Calculated properties

interstitial H near the interface of amorphous Al2O3 on amorphous In3GaZn2O8 (2.8 Å into the amorphous In3GaZn2O8 from interface 1, bonded to 1 O at charge +1, bonded to 1 In + 1 Zn at charge -1) was studied in HSE06 hybrid DFT (remark: one site in one model; shallow levels aren't counted; its depth differs with its charge), where its stable charge state across the a-In₃GaZn₂O₈ band gap equals 1 e.
Zr–O bond cleavage in Zr(OH)₂F-OZr(OH)₃ (a cluster model of ZrO₂) by OH⁻ in aqueous solution (3 additional explicit water molecules, 1 M etchant, hydrolysis) was studied in ωB97M-V/SMD//B3LYP-D4 (remark: this method missed its lab check; the metal has fewer neighbors than in many solids, so may react far more easily than its film; the metal may hold too few waters; ωB97M-V's barriers on metals are below measured ones; forms with a further bridge, which can be much lower, were left out), where its largest free energy barrier at 25 °C measured from the reactants or any preceding minimum equals 55.5 kJ mol⁻¹ and its log10 of the pseudo-first-order Eyring rate constant per bond in s⁻¹ at 25 °C and 1 mol/L etchant equals 3.1.
Within transition-state theory on r2SCAN+rVV10, the reaction BuCCH → C6H9* + H* (by C-H scission, with the H going to the surface's N; BuCCH = 1-hexyne) on clean TiN(100) (lateral cell area 1.16 nm², under 10 Pa of gas) (remark: this method missed its lab check on sticking probabilities; with estimated vibrations) is found to have a log10 of the pre-exponential factor for the reaction from the adsorbed state in s⁻¹ at 250 °C of 13.2 and a log10 of the first-order rate constant for reaction of the adsorbed species, in s⁻¹, at 250 °C of 2.6.
Within r2SCAN+rVV10, tetragonal (P42/nmc) Hf0.5Zr0.5O2 with Ge on 6.25% of the cation sites and uncompensated vacancies on 3.12% of the O sites (stress-free, one quasi-random Hf15Zr15Ge2O62 cell) (remark: the cell is held, and may deform if free) is found to have an average Z*_Born(Ge) of 2.88 e, an average Z*_Born(Hf) of 5.30 e, an average Z*_Born(Zr) of 5.39 e and an average Z*_Born(O) of -2.68 e.
Within r2SCAN+rVV10, Hf on In's site in zinc-blende InP [F-43m] is found to have a net atomic charge of Hf from Bader analysis, defect charge state +1 of 1.94 e.
the reaction CHCO* → CHC* + O* on Pt(111) was studied in optB88-vdW//rev-vdW-DF2 (remark: the same calculation in rev-vdW-DF2 missed its lab check), where its activation energy from the adsorbed reactant equals 2.91 eV.
A C atom (in C13H17HfO; bonded to 3 H and C; C-C 1.47 Å) of reacted Hf(MeCp)2Me(OMe) (split into C13H17HfO (on Ru) and CH3 (on Ru)) on bare Ru(0001) (coverage 0.63 per nm²) was studied in PBEsol ΔSCF on r2SCAN+rVV10 geometries (remark: its lab check passed, but had no case like this; other products may be lower), where its C 1s BE (vs. E_F, one-point calibration to experiment) equals 284.66 eV.
The Oᵢ–Va_{Si} pair in Si-I (charge state -1, total spin 1/2, approximate point group C2v) was studied in r2SCAN on HSE06 geometries, where its sum of O atomic spin populations equals 0.03 electrons and its sum of Si atomic spin populations equals 0.97 electrons.
Within r2SCAN-D4//ωB97X-D3(BJ), the gas-phase dissociative ionization e⁻ + AlCl3(NCMe) → AlCl3 + MeCN⁺ + 2 e⁻ (NCMe: acetonitrile) (remark: not checked against measurements) is found to have a thermochemical reaction threshold ΔE(0 K) of 12.95 eV.
Within rev-vdW-DF2, the SiF₄* → SiF₃* + F* step on the Si-terminated PtSi(011) slab (axes b < a < c) (remark: not checked against measurements) is found to have a reaction energy relative to isolated adsorbed species, without coadsorbate interactions of -1.10 eV.
A Ga atom (neighbours O at 1.81, 1.82, 1.84 and 1.93 Å; nearest metal Ga at 2.90 Å; 2.45 Å from the defect) at interstitial H (charge +1; as a hydroxyl; nearest metals Ga at 2.5 Å, Zn at 2.5 Å, Ga at 2.7 Å, Ga at 3.4 Å and In at 3.4 Å) in a-InGaZnO₄ (cooling rate 270 K/ps) was studied in LAK on r2SCAN geometries (remark: such values missed their lab check; a learned potential made the glass), where its ⁷¹Ga QCC (C_Q) equals 25.5 MHz and its quadrupole asymmetry parameter η equals 0.56.
the gas-phase reaction RuO4 + HOSiH2OSiH2OH → RuO3(OSiH2OSiH2OH)(OH) (second reactant: a molecular model of a pair of neighbouring silanols; surface modeled: silica) was studied in r2SCAN-D4//ωB97X-D3(BJ) (remark: not checked against measurements; a proton relay through the neighboring OH wasn't searched, and can be far lower), where its activation enthalpy at 298 K relative to the separated reactants on the singlet surface equals 86.4 kJ mol⁻¹.
Within RPBE//rev-vdW-DF2, SiCl2OC(CH3)(CHC(CH3)(O)) adsorbed on Ni/Si-terminated NiSi(010) (axes b < a < c) (remark: the same calculation in rev-vdW-DF2 missed its lab check) is found to have an E_f vs. CH₄(g), H₂O(g), SiH₄(g), HCl(g) and H₂(g) of 3.36 eV.
Within HSE06 on r2SCAN geometries, an O atom (bonded to 3 In; 2.79 Å from the defect) at an O vacancy (charge +2; the missing O was bonded to 3 In and 1 Ga; nearest metals In at 2.2 Å, Ga at 2.2 Å, In at 2.4 Å, In at 2.7 Å and Zn at 3.0 Å) in amorphous In-Ga-Zn oxide (In:Ga:Zn = 4:1:1) (remark: such values missed their lab check; a learned potential made the glass; includes a lasting rearrangement of the glass) is found to have a ¹⁷O quadrupole coupling C_Q (eQV_zz/h) of -3.17 MHz.
Within ωB97M-V//ωB97X-D3(BJ), gaseous B(SH)3 (name: tris(sulfanyl)borane) (remark: the ion is at best metastable) is found to have a proportion of B 2p character in the extra electron's orbital in the optimised anion structure of 41 %, a proportion of S 3p character in the extra electron's orbital in the optimised anion structure of 22 %, a proportion of H 1s character in the extra electron's orbital in the optimised anion structure of 10 %, a proportion of B 2s character in the extra electron's orbital in the optimised anion structure of 8 %, a proportion of the added electron's orbital lying outside the occupied shells of the free atoms at the optimized anion geometry of 18 % and an rms radius of the added electron's orbital at the anion equilibrium geometry of 2.1 Å.
One HCl molecule in SiO₂ (amorphous) was studied in transition-state theory on rev-vdW-DF2 on r2SCAN+rVV10 geometries (remark: not checked against measurements; a learned potential made the glass; uncertain by an order of magnitude or more; a real film may be far more permeable), where its base-10 logarithm of the dilute-gas permeability P in mol/(m s Pa) at 200 °C, median across 5 cells equals -30.0, its base-10 logarithm of the dilute-gas permeability P in mol/(m s Pa) at 400 °C, median across 5 cells equals -25.6 and its base-10 logarithm of the dilute-gas permeability P in mol/(m s Pa) at 900 °C, median across 5 cells equals -21.0.
Within ωB97M-V/SMD//B3LYP-D4 with no outer waters, the aqueous conversion of [Te(C6H5O7)(OH)4]⁻ (octahedral, singlet, ligand bound by 1 alcohol O and 1 carboxyl O, protonated at carboxyl O) to [TeO(C6H5O7)(OH)2]⁻ (octahedral, singlet, ligand bound by 1 alcohol O and 2 carboxyl O, protonated at carboxyl O) (balanced by liquid water; ligand, in any protonation state: citrate) (remark: not checked against measurements) is found to have a standard Gibbs energy difference (products − reactants) at 25 °C of -11.1 kJ mol⁻¹.
an isolated pair of neutral H and Ru atoms (lowest electronic state found, the interaction energy over the bare nuclei's repulsion) was studied in scalar-relativistic r2SCAN (remark: not checked against measurements), where its Coulomb screening function at an internuclear distance of 1.2 Å equals -0.00132 and its Coulomb screening function at an internuclear distance of 1.3 Å equals -0.00372.
the aqueous cleavage of the Ge-O bond of GeH(GeH3)2-OH (a cluster model of germanium) by F⁻ (3 added explicit waters, c(etchant) = 1 mol/L, along the associative path) was studied in ωB97M-V/SMD//B3LYP-D4 (remark: this method missed its lab check; the change with temperature is unreliable; rough, as its top isn't a saddle), where its largest free energy barrier at 80 °C measured from the reactants or any preceding minimum equals 96.8 kJ mol⁻¹ and its log10 of the pseudo-first-order Eyring rate constant per bond in s⁻¹ at 80 °C and 1 mol/L etchant equals -1.4.
H on O's site in a stack of orthorhombic Hf0.5Zr0.5O2 between TiN(111) electrodes with 5.6 more O per nm² (1.9 Å from the electrode's outer plane at interface 1, at a site bonded to 2 Hf + 3 Ti, 6.3×10¹³ per cm²) was studied in HSE06 hybrid DFT (remark: one site in one model; run without spin), where its Bader electrons gained by the electrode from the defect equals 0.20 and its net Bader charge of the H atom equals -0.69 e.
Within r2SCAN-D4//ωB97X-D3(BJ), the gas-phase dissociative ionization e⁻ + SnMe2(NH2) → SnMe2⁺ + NH2 + 2 e⁻ (remark: not checked against measurements) is found to have a thermochemical reaction threshold ΔE(0 K) of 9.70 eV.
Within HSE06 on r2SCAN+rVV10 geometries, vacancy-compensated Gd-doped Pca2₁ HfO₂, Gd on 6.25% of cation sites and vacancies on 1.56% of O sites ((001) film, +2% epitaxial strain, one Hf₃₀Gd₂O₆₃ SQS supercell) (remark: not checked against measurements; 4f levels left out) is found to have a calculated electronic band gap (counting any defect levels) of 4.92 eV.
the reaction Al(CH3)3* → Al(CH3)2* + CH3* on Al-terminated θ-CuAl2(001) precovered with 21.9 Cu per nm² (1.46 nm² cell) was studied in rev-vdW-DF2 (remark: the layer has a lower arrangement that the search missed; the barrier may be too high, as the path starts above the reactants' lowest state; the surface itself rearranges; counts from the reactant's rearranged layer; the top may be too high, as its layer is in a higher form than the reactant's; the layer is metastable), where its Al-C separation at the saddle point for the dissociating bond equals 2.68 Å, its magnitude of the imaginary frequency at the transition state in the rigid-slab approximation equals 93 cm^-1, its net QTAIM charge on the adsorbate in the transition state equals 0.32 e and its ZPE correction to the forward barrier equals 0.00 eV.
A Ga atom (bonded to 4 O; 2.39 Å from the defect) at interstitial H (charge -1; as a hydroxyl; nearest metals Ga at 2.4 Å, In at 2.6 Å, Zn at 2.9 Å, Ga at 3.1 Å and Ga at 3.3 Å) in a-In–Ga–Zn–O with cation ratio In:Ga:Zn = 1:1:2 was studied in LAK on r2SCAN geometries (remark: such values missed their lab check; a learned potential made the glass; metals trap two of the electrons, and in HSE06 such forms are almost never as stable as charge +1; includes a lasting rearrangement of the glass; the sign means little, as η is near 1), where its ⁷¹Ga QCC (C_Q) equals 19.1 MHz.